{"formula": "tetragonal Mg2SnSiN4", "sg": "I-4", "xc": "r²SCAN+D3(BJ)", "hole effective mass (harmonic mean over directions) [m_0]": 1.088}
{"formula": "2H beta-GaSe", "case": "freestanding sheet, 1 layer", "xc": "DFT (LDA)", "hole effective mass (harmonic mean over directions) [m_0]": 3.230}
{"formula": "monoclinic Bi2Sb2S3TeSe2", "sg": "Pm", "xc": "DFT (LDA)", "hole effective mass (harmonic mean over directions) [m_0]": 0.509}
{"formula": "monoclinic Cs5KZnSe4", "sg": "Cc", "xc": "DFT-PBEsol", "hole effective mass (harmonic mean over directions) [m_0]": 1.463}